{"compound": "(-111) facet of monoclinic ZrO2 hydroxylated to 4.5 bridging OH sites per nm²", "system": "those unreacted O-H bonds that were held in place (1 per cell) around the step O-H* + HfCl4 → O-HfCl3* + HCl, 1.3 nm² supercell", "method": "finite-field PBEsol", "remark": "not checked against measurements; each bond is taken as a local mode", "summed IR stretch intensity (before the step, E ⊥ surface) [km/mol]": 4}